Relaxed structures from a DFT study of Mg on B's site next to interstitial H in BN (F-43m)

They can include metastable forms, forms that only their symmetry keeps from distorting, and reference structures, such as a clean host or a free molecule. Many lattices were held, and may come from another functional. Learned potentials proposed many of the starting structures, and made any amorphous part.

A supercell with the defect (107 B, 1 H, 1 Mg and 108 N atoms, charge -1, net moment 1 μB), relaxed in HSE06:
217
Lattice="0 10.8294 0 -10.8294 0 0 0 0 10.8294" pbc="T T T"
B -8.995 1.834 0.041
B -5.413 1.807 0.001
B -7.205 3.624 0.004
B -0.002 3.62 0.001
B -9.022 5.417 0.001
B -5.415 5.414 0
B -1.809 5.416 0
B -3.627 7.203 0.005
B -0.001 7.22 0.001
B -5.414 9.021 0
B -1.842 8.987 0.041
B -7.21 10.828 0.001
B -3.609 10.828 0.001
Mg -0.039 10.79 0.039
N -6.31 0.905 0.908
N -2.714 0.898 0.903
N -8.083 2.747 0.912
N -4.514 2.711 0.904
N -0.9 2.713 0.899
N -9.924 4.52 0.908
N -6.309 4.52 0.905
N -2.712 4.515 0.904
N -8.118 6.315 0.904
N -4.523 6.307 0.905
N -0.907 6.313 0.906
N -9.932 8.115 0.903
N -6.315 8.118 0.904
N -2.752 8.078 0.911
N -8.116 9.93 0.899
N -4.516 9.923 0.906
N -9.78 1.049 1.066
N -1.077 9.752 1.077
B -8.997 0.033 1.836
B -5.414 0 1.808
B -10.796 1.832 1.836
B -7.206 1.814 1.816
B -3.608 1.801 1.803
B -9.016 3.624 1.816
B -5.412 3.612 1.807
B -1.802 3.607 1.802
B -7.218 5.417 1.807
B -3.614 5.41 1.808
B 0 5.416 1.808
B -9.028 7.221 1.803
B -5.419 7.216 1.808
B -1.817 7.203 1.817
B -7.222 9.027 1.802
B -3.626 9.012 1.817
B -0.042 8.987 1.842
B -1.842 10.788 1.842
N -8.084 0.907 2.745
N -4.515 0.903 2.712
N -0.903 0.898 2.714
N -9.922 2.745 2.745
N -6.308 2.714 2.715
N -2.707 2.706 2.707
N -8.115 4.521 2.715
N -4.513 4.511 2.71
N -0.904 4.515 2.711
N -9.926 6.314 2.712
N -6.318 6.317 2.71
N -2.716 6.307 2.716
N -8.123 8.122 2.707
N -4.523 8.113 2.716
N -9.932 9.926 2.714
N -6.315 9.925 2.711
N -0.911 8.078 2.751
N -2.752 9.918 2.751
B -7.206 0.004 3.623
B -9.015 1.814 3.622
B -5.412 1.806 3.612
B -1.804 1.801 3.608
B -10.826 3.624 3.623
B -7.216 3.613 3.613
B -3.609 3.608 3.609
B -9.023 5.418 3.612
B -5.415 5.414 3.611
B -1.808 5.41 3.613
B -7.222 7.22 3.609
B -3.615 7.214 3.615
B -0.005 7.203 3.626
B -9.028 9.026 3.608
B -5.419 9.021 3.613
B -1.817 9.012 3.626
B -3.627 10.824 3.626
B -0.001 10.828 3.609
N -9.925 0.905 4.514
N -6.308 0.904 4.52
N -2.713 0.903 4.515
N -8.115 2.714 4.519
N -4.512 2.709 4.512
N -0.905 2.711 4.514
N -9.926 4.521 4.52
N -6.315 4.514 4.514
N -2.711 4.511 4.512
N -8.12 6.317 4.512
N -4.515 6.314 4.515
N -0.905 6.307 4.522
N -9.926 8.117 4.515
N -6.318 8.119 4.512
N -2.716 8.113 4.522
N -8.118 9.925 4.514
N -4.523 9.924 4.522
N -0.907 9.923 4.516
B -9.022 -0.001 5.413
B -5.415 -0.001 5.415
B -1.808 0 5.413
B -7.215 1.806 5.415
B -3.613 1.806 5.411
B -0.001 1.807 5.413
B -9.023 3.614 5.415
B -5.415 3.611 5.414
B -1.807 3.612 5.412
B -7.219 5.415 5.414
B -3.611 5.414 5.415
B -0.001 5.414 5.415
B -9.023 7.217 5.411
B -5.415 7.218 5.415
B -1.808 7.216 5.419
B -7.218 9.022 5.412
B -3.614 9.021 5.419
B 0 9.021 5.413
N -8.115 0.904 6.31
N -4.52 0.904 6.308
N -0.908 0.905 6.309
N -9.926 2.715 6.31
N -6.316 2.71 6.316
N -2.715 2.714 6.308
N -8.119 4.513 6.316
N -4.514 4.514 6.315
N -0.905 4.52 6.309
N -9.926 6.309 6.308
N -6.315 6.315 6.315
N -2.711 6.317 6.318
N -8.115 8.114 6.308
N -4.513 8.119 6.318
N -0.904 8.118 6.314
N -9.924 9.921 6.309
N -6.309 9.924 6.309
N -2.712 9.925 6.314
B -3.623 0.004 7.205
B -9.024 1.805 7.209
B -5.416 1.806 7.215
B -1.816 1.814 7.205
B -7.22 3.609 7.22
B -3.614 3.613 7.216
B -0.005 3.624 7.205
B -9.023 5.414 7.215
B -5.415 5.415 7.218
B -1.808 5.417 7.217
B -10.826 7.206 7.205
B -7.216 7.216 7.216
B -3.609 7.22 7.221
B -9.016 9.013 7.205
B -5.412 9.022 7.217
B -1.802 9.027 7.222
B -7.205 10.825 7.205
B -0.002 10.828 7.209
N -9.926 0.903 8.079
N -6.31 0.903 8.114
N -2.745 0.907 8.084
N -8.121 2.708 8.121
N -4.52 2.714 8.115
N -0.912 2.747 8.082
N -9.926 4.519 8.114
N -6.316 4.513 8.119
N -2.715 4.521 8.115
N -8.115 6.31 8.115
N -4.512 6.317 8.12
N -0.905 6.315 8.118
N -9.922 8.084 8.084
N -6.308 8.114 8.115
N -2.707 8.122 8.123
N -8.083 9.917 8.082
N -4.514 9.925 8.118
N -0.9 9.93 8.116
B -5.413 -0.001 9.022
B -1.836 0.033 8.997
B -7.21 1.805 9.024
B -3.622 1.814 9.015
B -0.041 1.834 8.995
B -9.024 3.62 9.024
B -5.416 3.614 9.023
B -1.816 3.624 9.015
B -7.215 5.414 9.023
B -3.613 5.418 9.023
B -0.001 5.417 9.022
B -9.015 7.207 9.015
B -5.412 7.217 9.023
B -1.804 7.221 9.028
B -10.796 8.993 8.997
B -7.206 9.013 9.015
B -3.608 9.026 9.028
B -8.995 10.788 8.995
N -1.066 1.049 9.78
N -9.78 9.763 9.78
H -9.906 0.923 9.906
N -8.079 0.903 9.926
N -4.515 0.905 9.925
N -6.31 2.715 9.926
N -2.745 2.745 9.922
N -9.926 2.751 9.926
N -8.115 4.519 9.926
N -4.52 4.521 9.925
N -0.908 4.52 9.924
N -9.925 6.315 9.925
N -6.308 6.309 9.925
N -2.713 6.314 9.926
N -8.084 8.084 9.922
N -4.515 8.117 9.926
N -0.903 8.115 9.931
N -6.31 9.921 9.924
N -2.714 9.926 9.931
B -1.836 1.832 10.796
B -3.623 3.624 10.825
B -7.206 7.206 10.825
B -8.997 8.993 10.796
